Relaxed structures from a DFT study of interstitial O near the interface of Al2O3 on Al0.25Ga0.75N(0001)

They can include metastable forms and reference structures, such as a clean host or a free molecule. Learned potentials proposed many of the starting structures, and made any amorphous part.

A periodic cell (Al71Ga56H4N75O80), relaxed in r2SCAN:
286
Lattice="11.4785 0 0 -0.4415 11.47 0 -0.3357 -0.4538 23.5157" pbc="T T T"
N 3.484 0.879 0.026
N 5.57 3.176 0.034
N 2.522 4 0.131
N 10.943 4.794 0.12
N 7.837 5.492 0.057
N 0.794 10.087 0.066
N 0.351 1.682 0.195
N 8.718 2.397 0.151
N 4.71 6.285 0.199
N 6.916 8.591 0.185
N 6.53 0.163 0.314
N 1.73 7.079 0.276
N 10.035 7.84 0.327
N 3.943 9.323 0.252
N 9.108 10.92 0.335
Al 5.168 1.454 0.729
Ga 2.176 2.176 0.726
Ga 7.344 3.719 0.684
Ga 10.47 3.004 0.751
Ga 4.315 4.463 0.769
Ga 1.214 5.255 0.809
Ga 9.562 5.998 0.81
Ga 6.536 6.761 0.778
Al 3.483 7.57 0.842
Ga 2.56 10.617 0.762
Ga 10.952 11.339 0.807
Al 8.277 0.719 0.881
Ga 0.349 8.35 0.852
Ga 8.662 9.09 0.901
Al 5.659 9.836 0.857
N 5.167 1.396 2.67
N 2.147 2.17 2.699
N 10.51 2.971 2.703
N 7.392 3.729 2.682
N 4.311 4.491 2.725
N 6.519 6.8 2.731
N 3.394 7.559 2.728
N 5.656 9.896 2.743
N 2.547 10.669 2.721
N 10.944 11.375 2.747
N 8.234 0.686 2.757
N 1.234 5.306 2.759
N 9.605 6.014 2.762
N 0.389 8.308 2.791
N 8.72 9.093 2.815
Al 6.498 0.187 3.338
Al 3.439 0.934 3.334
Ga 5.635 3.195 3.318
Ga 2.544 3.977 3.341
Ga 4.748 6.285 3.348
Ga 3.865 9.365 3.343
Ga 0.361 1.701 3.353
Ga 8.729 2.478 3.351
Ga 10.944 4.748 3.378
Ga 7.826 5.504 3.357
Al 1.679 7.047 3.371
Ga 10.064 7.808 3.378
Ga 6.946 8.582 3.401
Ga 0.803 10.119 3.393
Ga 9.158 10.896 3.388
N 6.521 0.187 5.237
N 3.406 0.903 5.25
N 0.312 1.728 5.309
N 8.783 2.482 5.309
N 5.646 3.22 5.275
N 2.545 3.98 5.292
N 10.927 4.71 5.337
N 7.81 5.55 5.309
N 4.796 6.319 5.303
N 1.666 7.041 5.267
N 10.034 7.844 5.327
N 6.987 8.568 5.349
N 3.838 9.393 5.292
N 0.824 10.135 5.337
N 9.171 10.847 5.338
Ga 8.286 0.688 5.924
Ga 5.176 1.437 5.9
Ga 2.097 2.196 5.941
Al 10.504 2.962 5.944
Ga 7.416 3.738 5.915
Ga 4.322 4.512 5.885
Ga 1.225 5.26 5.941
Ga 9.606 6.032 5.915
Al 6.53 6.814 5.904
Ga 3.431 7.587 5.907
Ga 0.348 8.334 5.925
Al 8.734 9.095 5.92
Ga 5.632 9.876 5.906
Al 2.551 10.64 5.917
Ga 11.387 -0.075 5.958
N 5.165 1.46 7.85
N 4.278 4.504 7.825
N 6.536 6.821 7.79
N 8.756 9.114 7.811
N 5.588 9.89 7.85
N 2.571 10.62 7.816
N -0.057 -0.04 7.917
N 8.291 0.718 7.883
N 2.061 2.236 7.92
N 10.502 2.91 7.853
N 7.445 3.708 7.868
N 1.262 5.232 7.914
N 9.625 6.024 7.857
N 3.439 7.633 7.857
N 0.356 8.328 7.868
Ga 5.635 3.249 8.443
Ga 4.762 6.308 8.408
Ga 6.968 8.637 8.428
Ga 6.507 0.205 8.494
Ga 3.402 0.933 8.505
Al 0.334 1.698 8.544
Al 8.756 2.459 8.466
Al 2.583 3.977 8.472
Ga 10.918 4.725 8.488
Ga 7.843 5.535 8.456
Ga 1.684 7.063 8.488
Ga 10.063 7.815 8.485
Al 3.861 9.39 8.457
Ga 0.811 10.107 8.524
Ga 9.196 10.893 8.504
N 4.771 6.29 10.329
N 3.859 9.43 10.35
N 8.787 2.483 10.354
N 5.616 3.29 10.383
N 2.671 3.987 10.381
N 7.819 5.558 10.403
N 10.075 7.796 10.423
N 6.942 8.728 10.357
N 6.468 0.224 10.453
N 3.379 0.905 10.476
N 0.309 1.694 10.499
N 10.898 4.703 10.455
N 1.7 7.042 10.456
N 0.855 10.062 10.485
N 9.215 10.894 10.452
Ga 7.42 3.739 10.922
Ga 1.253 5.212 10.866
Ga 6.508 6.894 10.93
Ga 5.136 1.528 11.023
Al 4.393 4.578 10.996
Ga 3.496 7.615 10.953
Ga 8.747 9.115 11.017
Al 5.593 9.932 10.984
Ga 8.284 0.698 11.066
Ga 2.094 2.241 11.063
Al 10.469 2.948 11.055
Ga 9.576 6.036 11.098
Ga 0.352 8.273 11.123
Al 2.556 10.612 11.093
Ga -0.058 -0.179 11.185
H 8.292 0.699 12.601
O 1.222 5.004 12.696
O 6.566 7.418 12.68
O 5.289 9.97 12.719
O 7.351 3.39 12.759
O 4.748 4.782 12.77
O 3.85 7.515 12.761
O 9.045 8.932 12.84
O 4.758 2.024 12.852
O 10.42 3.009 12.888
O 9.148 6.163 12.908
O 2.559 10.796 12.882
O 1.894 2.442 12.99
O 0.28 7.883 13.016
O -0.261 10.71 12.986
Al 5.709 3.392 13.635
Al 8.108 7.604 13.563
Al 0.55 3.592 13.674
Al 0.896 6.391 13.749
Al 5.297 8.367 13.67
Al 8.765 2.873 13.773
Al 4.014 6.086 13.794
Al 4.12 10.801 13.844
Al 3.339 2.169 13.984
Al 10.57 9.139 13.951
Al 1.14 11.127 14.156
O 8.729 1.288 14.627
O -0.273 5.303 14.564
Al 9.475 5.7 14.66
O 7.664 6.055 14.69
O 2.435 6.178 14.661
O 6.933 8.668 14.739
O 5.585 0.392 14.832
O 4.184 3.511 14.869
O 5.1 6.881 14.901
O 4.192 9.352 14.86
O 3.161 0.657 14.958
O 9.775 7.614 14.968
O 0.488 0.798 15.053
O 6.723 2.878 15.083
O 9.008 3.989 15.085
O 0.776 9.643 15.12
O 9.506 10.204 15.105
Al 10.215 0.45 15.237
Al 7.083 1.056 15.437
O 0.89 3.339 15.414
Al 8.028 9.588 15.81
O 7.135 5.74 16.038
Al 6.444 7.404 16.031
Al 7.483 3.963 16.309
Al -0.113 4.718 16.335
Al 4.545 0.756 16.362
Al 2.349 6.346 16.43
O 7.303 11.03 16.433
Al 3.986 9.067 16.549
Al 0.588 1.913 16.557
Al 4.341 3.826 16.62
O 10.347 1.26 16.778
O 9.72 5.692 16.76
O 2.504 8.096 16.75
Al 0.989 9.127 16.776
O 0.731 6.125 16.882
Al 9.692 7.474 16.852
O 8.014 8.17 16.892
O 6.179 1.346 17.046
O 3.798 2.232 17.147
O 3.277 5.112 17.288
O 5.281 8.03 17.253
O 10.814 8.791 17.303
O 3.944 10.68 17.317
O 5.914 4.213 17.354
O -0.193 3.392 17.557
O 8.54 3.66 17.717
Al 7.179 0.299 17.955
O 1.518 1.306 18.008
Al 9.666 2.351 17.971
O 1.57 9.804 18.373
Al 9.077 5.259 18.538
O 8.514 1.099 18.669
Al 3.25 2.213 18.83
O 9.725 7.112 18.833
Al 5.048 7.587 18.964
Al 10.263 9.188 18.973
Al 1.514 -0.096 19.118
Al 5.872 4.508 19.135
O 5.898 10.719 19.103
O 2.1 3.589 19.207
Al 2.919 5.215 19.248
O 8.67 10.003 19.208
Al 4.08 10.573 19.234
O -0.637 10.899 19.195
Al 0.281 3.369 19.347
O 4.642 5.914 19.303
O 3.73 8.735 19.298
O 1.683 6.557 19.358
O 3.386 0.515 19.501
O 10.596 2.037 19.502
O 10.643 4.844 19.474
Al 1.934 8.362 19.533
Al 9.857 0.374 19.587
O 4.748 3.157 19.584
O 7.532 5.119 19.572
Al -0.188 6.566 19.684
Al 7.096 9.607 19.734
O 6.491 8.01 19.803
O 0.107 8.415 19.955
O 1.566 -0.355 21.035
O 6.703 1.984 21.223
O 0.539 3.539 21.224
O 3.035 5.033 21.178
O 3.98 10.528 21.21
O 9.286 0.517 21.302
Al 5.203 2.824 21.439
O 5.79 4.669 21.39
O 2.032 8.578 21.355
O 3.37 2.189 21.459
O 8.93 3.756 21.47
Al 7.592 5.043 21.503
O 10.801 6.278 21.451
O 7.221 9.673 21.503
Al 3.165 0.366 21.564
O 8.011 6.841 21.601
O 4.816 7.549 21.593
O 10.009 9.189 21.624
Al 0.459 9.508 21.635
Al 10.582 4.461 21.726
Al 8.323 2.03 21.771
Al 2.227 3.554 21.768
Al 4.462 5.803 21.849
Al 6.616 7.986 21.758
Al 3.659 8.913 21.902
Al 9.62 7.452 22.017
Al 8.735 10.385 22.036
H 0.011 1.205 22.689
H 6.22 -0.308 22.804
H 1.359 6.646 22.77

A periodic cell (Al71Ga56H4N75O80), relaxed in r2SCAN:
286
Lattice="11.4785 0 0 -0.4415 11.47 0 -0.3357 -0.4538 23.5157" pbc="T T T"
N 3.486 0.877 0.021
N 5.567 3.172 0.042
N 2.521 3.997 0.13
N 10.941 4.794 0.112
N 7.832 5.492 0.07
N 0.795 10.086 0.064
N 0.351 1.68 0.192
N 8.717 2.398 0.154
N 4.703 6.286 0.202
N 6.912 8.591 0.189
N 6.529 0.162 0.314
N 1.73 7.079 0.278
N 10.032 7.842 0.336
N 3.943 9.326 0.257
N 9.104 10.918 0.328
Al 5.167 1.452 0.729
Ga 2.176 2.173 0.722
Ga 10.471 3.005 0.745
Ga 7.341 3.715 0.688
Ga 4.314 4.463 0.768
Ga 1.212 5.253 0.803
Ga 9.564 5.997 0.809
Ga 6.529 6.762 0.78
Al 3.482 7.571 0.843
Ga 2.559 10.618 0.762
Ga 10.948 11.337 0.798
Al 8.276 0.718 0.877
Ga 0.349 8.349 0.851
Ga 8.658 9.091 0.901
Al 5.659 9.837 0.86
N 5.169 1.393 2.672
N 2.152 2.167 2.696
N 10.514 2.969 2.699
N 7.393 3.726 2.684
N 4.314 4.49 2.725
N 6.519 6.798 2.735
N 3.398 7.56 2.729
N 5.657 9.895 2.745
N 2.551 10.669 2.721
N 10.946 11.372 2.741
N 8.235 0.683 2.754
N 1.237 5.304 2.756
N 9.609 6.012 2.763
N 0.393 8.307 2.791
N 8.721 9.092 2.817
Al 6.5 0.185 3.339
Al 3.442 0.932 3.335
Ga 0.366 1.697 3.345
Ga 8.732 2.474 3.343
Ga 5.635 3.193 3.317
Ga 2.547 3.974 3.336
Ga 4.749 6.283 3.349
Ga 3.867 9.364 3.345
Ga 10.949 4.745 3.373
Ga 7.829 5.502 3.352
Al 1.684 7.045 3.366
Ga 10.068 7.807 3.373
Ga 6.947 8.581 3.398
Ga 0.807 10.119 3.389
Ga 9.162 10.897 3.383
N 6.525 0.183 5.239
N 3.411 0.9 5.252
N 0.322 1.722 5.303
N 8.787 2.476 5.3
N 5.649 3.215 5.274
N 2.554 3.976 5.288
N 10.936 4.706 5.335
N 7.816 5.546 5.307
N 4.8 6.316 5.306
N 1.678 7.039 5.261
N 10.044 7.843 5.325
N 6.991 8.566 5.346
N 3.845 9.39 5.297
N 0.835 10.135 5.333
N 9.179 10.849 5.333
Ga 8.29 0.684 5.92
Ga 5.181 1.433 5.902
Ga 2.105 2.195 5.941
Al 10.509 2.952 5.927
Ga 7.42 3.73 5.903
Ga 4.328 4.508 5.888
Ga 1.239 5.259 5.93
Ga 9.613 6.029 5.906
Al 6.535 6.811 5.897
Ga 3.438 7.585 5.913
Ga 0.365 8.334 5.913
Al 8.739 9.096 5.904
Ga 5.638 9.873 5.911
Al 2.56 10.637 5.922
Ga -0.082 -0.078 5.954
N 10.507 2.893 7.832
N 4.288 4.501 7.831
N 6.546 6.816 7.783
N 8.762 9.119 7.792
N 2.586 10.617 7.824
N -0.041 -0.046 7.915
N 8.295 0.711 7.88
N 5.171 1.452 7.853
N 2.07 2.237 7.923
N 7.45 3.695 7.855
N 1.284 5.235 7.9
N 9.637 6.02 7.856
N 3.451 7.631 7.868
N 0.385 8.33 7.856
N 5.599 9.882 7.859
Ga 5.643 3.239 8.443
Ga 10.95 4.7 8.434
Ga 7.839 5.517 8.425
Ga 4.776 6.306 8.412
Ga 10.086 7.839 8.434
Ga 6.984 8.628 8.424
Ga 6.513 0.2 8.503
Ga 3.408 0.931 8.514
Al 0.342 1.695 8.538
Al 8.761 2.451 8.46
Al 2.592 3.978 8.478
Ga 1.697 7.059 8.5
Al 3.873 9.387 8.473
Ga 0.83 10.105 8.531
Ga 9.207 10.893 8.494
N 8.789 2.471 10.347
N 4.8 6.288 10.332
N 5.621 3.279 10.38
N 2.671 3.995 10.395
N 10.93 4.666 10.389
N 7.827 5.525 10.381
N 10.112 7.825 10.366
N 6.974 8.709 10.354
N 3.878 9.425 10.373
N 9.235 10.891 10.437
N 6.471 0.215 10.466
N 3.377 0.905 10.487
N 0.312 1.7 10.492
N 1.716 7.037 10.482
N 0.878 10.063 10.5
Ga 9.622 6.019 10.835
Ga 7.422 3.71 10.939
Ga 1.253 5.208 10.895
Ga 6.543 6.879 10.944
Ga 5.133 1.526 11.042
Al 4.404 4.574 10.989
Ga 3.524 7.605 10.976
Ga 8.776 9.116 11.012
Al 5.628 9.909 10.983
Ga 8.296 0.684 11.07
Ga 2.092 2.247 11.073
Al 10.461 2.94 11.054
Ga 0.37 8.277 11.138
Al 2.577 10.614 11.123
Ga -0.04 -0.16 11.163
H 8.331 0.638 12.599
O 1.075 5.014 12.721
O 9.512 6.441 12.655
O 6.693 7.379 12.694
O 5.399 9.883 12.726
O 7.315 3.309 12.765
O 4.736 4.77 12.752
O 3.93 7.48 12.773
O 9.097 9.022 12.849
O 4.706 2.046 12.855
O 10.367 3.012 12.889
O 2.634 10.798 12.926
O 1.846 2.455 12.99
O -0.2 10.791 12.976
O 0.261 7.944 13.064
O 8.513 5.682 13.438
Al 5.672 3.391 13.639
Al 8.259 7.619 13.574
Al 0.473 3.585 13.696
Al 5.4 8.253 13.69
Al 8.736 2.886 13.816
Al 3.974 6.038 13.805
Al 0.73 6.38 13.802
Al 4.217 10.677 13.808
Al 10.632 9.299 13.903
Al 3.292 2.201 13.995
Al 1.604 -0.249 14.21
O 8.661 1.261 14.611
O 11.038 5.309 14.643
O 2.367 6.189 14.624
O 5.503 0.388 14.809
O 6.998 8.5 14.778
O 4.117 3.567 14.857
O 5.142 6.729 14.904
O 4.296 9.268 14.862
O 3.039 0.757 15.032
O 9.528 7.502 15.044
O 0.404 0.832 15.053
O 6.642 2.893 15.105
Al 9.245 5.61 15.112
O 0.756 9.706 15.131
O 9.5 10.185 15.129
Al 10.14 0.453 15.27
O 8.997 3.833 15.254
Al 7.019 1.057 15.419
O 0.886 3.36 15.424
O 7.479 5.76 15.847
Al 8.021 9.522 15.845
Al 6.506 7.213 16.058
Al 7.409 4.024 16.332
Al 4.478 0.758 16.354
Al -0.071 4.725 16.365
Al 2.353 6.372 16.396
O 7.257 10.99 16.387
Al 4.034 9.028 16.55
Al 0.547 1.922 16.564
Al 4.299 3.857 16.608
O 2.51 8.119 16.713
O 10.297 1.277 16.796
Al 0.986 9.132 16.775
O 9.779 5.679 16.921
O 0.742 6.164 16.863
O 6.138 1.316 17.03
Al 9.633 7.478 16.966
O 7.988 8.205 17.038
O 3.793 2.26 17.158
O 5.289 7.926 17.234
O 5.862 4.309 17.327
O 3.242 5.135 17.291
O 10.81 8.774 17.315
O 3.932 10.657 17.289
O -0.208 3.403 17.575
O 8.459 3.679 17.79
Al 7.154 0.264 17.919
O 1.49 1.313 18.007
Al 9.6 2.369 17.975
O 1.563 9.805 18.373
Al 9.049 5.232 18.618
O 8.474 1.077 18.651
Al 3.264 2.227 18.844
O 9.714 7.137 18.912
Al 5.048 7.566 18.958
Al 10.267 9.201 18.997
Al 1.508 -0.09 19.112
Al 5.853 4.52 19.128
O 5.887 10.683 19.075
O 2.092 3.589 19.217
Al 2.89 5.226 19.248
O 8.673 10.014 19.234
Al 4.07 10.561 19.213
O -0.644 10.915 19.193
O 4.615 5.906 19.33
O 3.728 8.722 19.268
Al 0.265 3.347 19.356
O 1.661 6.564 19.365
O 3.386 0.514 19.48
O 10.54 2.049 19.502
O 10.63 4.838 19.538
Al 1.933 8.367 19.535
Al 9.83 0.374 19.575
O 4.762 3.155 19.585
O 7.493 5.143 19.614
Al -0.193 6.578 19.722
Al 7.094 9.584 19.718
O 6.482 7.992 19.811
O 0.115 8.435 19.975
O 1.569 -0.353 21.029
O 6.697 1.978 21.235
O 0.53 3.506 21.232
O 3.009 5.037 21.185
O 3.976 10.523 21.195
O 9.275 0.52 21.3
O 3.37 2.186 21.448
Al 5.204 2.825 21.447
O 5.768 4.663 21.423
O 2.042 8.579 21.357
O 8.913 3.763 21.478
Al 7.569 5.044 21.534
O 10.813 6.291 21.481
O 7.209 9.669 21.494
Al 3.167 0.363 21.557
O 8.006 6.84 21.621
O 4.808 7.55 21.601
O 10.002 9.191 21.628
Al 0.461 9.509 21.634
Al 10.576 4.462 21.706
Al 8.32 2.031 21.772
Al 2.219 3.546 21.766
Al 4.443 5.804 21.848
Al 6.609 7.985 21.759
Al 3.662 8.917 21.909
Al 9.614 7.457 22.025
Al 8.723 10.385 22.025
H 0.011 1.206 22.686
H 6.22 -0.309 22.803
H 1.359 6.647 22.773

A periodic cell (Al71Ga56H4N75O80), relaxed in r2SCAN:
286
Lattice="11.4785 0 0 -0.4415 11.47 0 -0.3357 -0.4538 23.5157" pbc="T T T"
N 3.489 0.882 0.021
N 5.571 3.175 0.04
N 2.523 3.998 0.128
N 10.944 4.796 0.111
N 7.835 5.494 0.068
N 0.795 10.09 0.063
N 0.353 1.682 0.191
N 8.718 2.4 0.152
N 4.707 6.289 0.199
N 6.915 8.593 0.187
N 6.532 0.164 0.313
N 1.733 7.081 0.274
N 10.035 7.844 0.325
N 3.947 9.33 0.258
N 9.107 10.92 0.326
Al 5.171 1.455 0.729
Ga 2.178 2.175 0.722
Ga 10.473 3.006 0.743
Ga 7.344 3.717 0.687
Ga 4.317 4.465 0.765
Ga 1.215 5.255 0.801
Ga 9.566 6 0.806
Ga 6.532 6.763 0.778
Al 3.485 7.574 0.84
Ga 0.351 8.351 0.846
Ga 2.562 10.62 0.76
Ga 10.95 11.339 0.798
Al 8.278 0.719 0.876
Ga 8.662 9.091 0.897
Al 5.663 9.838 0.86
N 5.172 1.392 2.672
N 2.155 2.165 2.695
N 10.516 2.967 2.697
N 7.395 3.725 2.683
N 4.317 4.489 2.722
N 6.521 6.797 2.732
N 3.4 7.559 2.726
N 5.659 9.894 2.745
N 2.553 10.668 2.72
N 10.947 11.37 2.739
N 8.237 0.682 2.753
N 1.24 5.302 2.752
N 9.611 6.012 2.759
N 0.395 8.306 2.786
N 8.723 9.091 2.813
Al 6.503 0.183 3.339
Al 3.445 0.93 3.334
Ga 0.368 1.695 3.343
Ga 8.733 2.473 3.342
Ga 5.638 3.192 3.317
Ga 2.551 3.971 3.333
Ga 4.751 6.282 3.348
Ga 3.87 9.363 3.345
Ga 10.951 4.744 3.369
Ga 7.83 5.501 3.35
Al 1.687 7.045 3.361
Ga 10.07 7.806 3.371
Ga 6.949 8.579 3.397
Ga 0.809 10.117 3.385
Ga 9.164 10.894 3.382
N 6.527 0.178 5.24
N 3.415 0.895 5.252
N 0.325 1.715 5.298
N 8.787 2.472 5.298
N 5.652 3.212 5.275
N 2.559 3.969 5.284
N 10.939 4.7 5.33
N 7.816 5.542 5.305
N 4.801 6.312 5.305
N 1.681 7.036 5.253
N 10.044 7.84 5.324
N 6.991 8.561 5.346
N 3.846 9.385 5.296
N 0.836 10.131 5.33
N 9.179 10.843 5.333
Ga 8.291 0.679 5.922
Ga 5.184 1.429 5.903
Ga 2.107 2.189 5.939
Al 10.51 2.943 5.92
Ga 7.423 3.727 5.906
Ga 4.331 4.504 5.888
Ga 1.245 5.255 5.919
Ga 9.614 6.023 5.9
Al 6.535 6.807 5.898
Ga 3.439 7.58 5.913
Ga 0.368 8.328 5.908
Al 8.737 9.091 5.905
Ga 5.639 9.868 5.912
Al 2.56 10.632 5.921
Ga -0.081 -0.085 5.953
N 10.508 2.875 7.82
N 4.293 4.494 7.832
N 9.64 6.009 7.847
N 6.544 6.811 7.785
N 0.387 8.321 7.849
N 8.755 9.11 7.794
N 2.585 10.608 7.822
N -0.044 -0.058 7.913
N 8.295 0.705 7.883
N 5.175 1.447 7.855
N 2.071 2.227 7.921
N 7.455 3.693 7.861
N 1.295 5.226 7.883
N 3.45 7.622 7.868
N 5.597 9.874 7.862
Ga 5.647 3.235 8.446
Ga 10.963 4.684 8.407
Ga 7.843 5.519 8.431
Ga 4.775 6.3 8.417
Ga 10.087 7.828 8.422
Ga 6.977 8.619 8.433
Ga 6.514 0.191 8.505
Ga 3.411 0.922 8.511
Al 0.343 1.682 8.535
Al 8.765 2.445 8.46
Al 2.595 3.968 8.474
Ga 1.694 7.047 8.497
Al 3.87 9.377 8.473
Ga 0.827 10.093 8.53
Ga 9.205 10.883 8.496
N 10.957 4.633 10.339
N 4.793 6.282 10.34
N 10.108 7.811 10.346
N 8.793 2.465 10.35
N 5.629 3.278 10.387
N 2.678 3.978 10.393
N 7.831 5.54 10.393
N 6.957 8.697 10.37
N 3.868 9.411 10.373
N 9.225 10.873 10.445
N 6.471 0.203 10.469
N 3.386 0.891 10.483
N 0.315 1.676 10.49
N 1.703 7.017 10.478
N 0.87 10.048 10.497
Ga 9.649 5.997 10.811
Ga 7.433 3.718 10.935
Ga 1.252 5.184 10.892
Ga 5.14 1.519 11.038
Al 10.475 2.933 11.045
Al 4.402 4.567 10.994
Ga 6.529 6.873 10.97
Ga 3.504 7.592 10.977
Ga 8.772 9.085 10.987
Al 5.61 9.904 10.997
Ga 8.295 0.677 11.071
Ga 2.097 2.226 11.06
Ga 0.358 8.262 11.144
Al 2.567 10.602 11.116
Ga -0.048 -0.183 11.172
H 8.317 0.645 12.603
O 9.917 5.948 12.623
O 1.089 4.965 12.729
O 6.599 7.378 12.735
O 5.337 9.894 12.739
O 7.339 3.365 12.771
O 4.724 4.775 12.761
O 3.857 7.47 12.785
O 9.103 8.871 12.812
O 4.733 2.037 12.857
O 10.4 2.962 12.887
O 2.593 10.797 12.916
O 1.871 2.411 12.987
O -0.247 10.743 12.983
O 0.283 7.943 13.061
O 8.64 5.924 13.344
Al 5.681 3.405 13.635
Al 8.125 7.68 13.646
Al 0.513 3.517 13.68
Al 5.294 8.271 13.703
Al 8.763 2.889 13.793
Al 3.925 6.026 13.822
Al 0.692 6.353 13.767
Al 4.167 10.719 13.834
Al 10.598 9.218 13.935
Al 3.316 2.174 13.994
Al 1.132 11.185 14.191
O 8.661 1.29 14.62
O 2.32 6.174 14.648
O -0.415 5.373 14.737
O 5.519 0.394 14.825
O 6.94 8.55 14.805
O 4.114 3.56 14.851
O 5.077 6.757 14.924
O 4.227 9.294 14.874
O 3.067 0.713 15.015
O 0.405 0.826 15.042
O 6.64 2.912 15.106
Al 9.271 5.677 15.069
O 9.55 7.593 15.056
O 0.726 9.692 15.145
O 9.45 10.196 15.091
O 8.994 3.905 15.18
Al 10.136 0.453 15.254
Al 7.021 1.085 15.435
O 0.874 3.35 15.421
O 7.469 5.818 15.72
Al 8 9.547 15.875
Al 6.46 7.23 16.062
Al 7.429 4.078 16.276
Al 4.486 0.759 16.365
Al -0.077 4.729 16.388
Al 2.314 6.361 16.421
O 7.259 11.022 16.413
Al 0.539 1.916 16.56
Al 4.31 3.866 16.599
Al 3.995 9.032 16.565
O 2.475 8.112 16.733
O 10.291 1.267 16.79
Al 0.967 9.146 16.793
O 9.731 5.715 16.915
O 6.131 1.338 17.045
O 0.742 6.114 17.006
Al 9.616 7.508 16.989
O 7.959 8.207 17.044
O 3.79 2.269 17.147
O 5.265 7.943 17.244
O 5.881 4.364 17.293
O 3.254 5.139 17.292
O 10.791 8.803 17.335
O 3.929 10.663 17.303
O -0.226 3.392 17.569
O 8.462 3.691 17.74
Al 7.146 0.293 17.94
O 1.487 1.313 17.999
Al 9.598 2.375 17.966
O 1.562 9.817 18.382
Al 9.05 5.238 18.608
O 8.47 1.102 18.665
Al 3.264 2.238 18.834
O 9.714 7.158 18.925
Al 5.043 7.578 18.969
Al 10.263 9.208 19.027
Al 1.506 -0.079 19.119
Al 5.86 4.534 19.104
O 5.884 10.701 19.087
O 2.089 3.593 19.209
Al 2.898 5.228 19.247
O 8.667 10.03 19.229
Al 4.069 10.575 19.221
O -0.644 10.922 19.217
O 4.623 5.914 19.331
O 3.729 8.737 19.278
Al 0.263 3.355 19.351
O 1.686 6.574 19.405
O 3.385 0.529 19.481
O 10.54 2.057 19.499
O 10.63 4.845 19.519
Al 1.939 8.376 19.546
Al 9.828 0.387 19.578
O 4.768 3.17 19.563
O 7.499 5.139 19.602
Al -0.178 6.579 19.706
Al 7.091 9.597 19.72
O 6.485 8.002 19.808
O 0.125 8.439 19.979
O 1.573 -0.34 21.036
O 6.699 1.986 21.227
O 0.532 3.515 21.227
O 3.022 5.03 21.184
O 3.98 10.536 21.198
O 9.275 0.526 21.302
O 3.381 2.196 21.444
Al 5.208 2.837 21.438
O 5.775 4.668 21.422
O 2.047 8.597 21.365
O 8.918 3.767 21.474
Al 7.573 5.045 21.53
O 10.817 6.29 21.471
O 7.209 9.675 21.495
Al 3.172 0.374 21.56
O 8.007 6.841 21.614
O 4.81 7.556 21.597
O 10.001 9.195 21.615
Al 0.467 9.519 21.635
Al 10.58 4.466 21.709
Al 8.32 2.036 21.771
Al 2.222 3.55 21.765
Al 4.449 5.808 21.845
Al 6.613 7.989 21.757
Al 3.669 8.927 21.911
Al 9.619 7.457 22.013
Al 8.725 10.39 22.024
H 0.013 1.206 22.684
H 6.222 -0.307 22.803
H 1.362 6.648 22.769
